Simulation summary

formula	symmetry	system	functional	remark	result
HfPt6Si6	P6/mmm	10 GPa	SCAN	doubtful	density of electronic states g(E) within roughly 0.4 eV on either side of the Fermi level 0.399 states/eV per atom
HfZr3O8	Cmmm	-	optB88-vdW	-	calculated band gap E_g 3.44 eV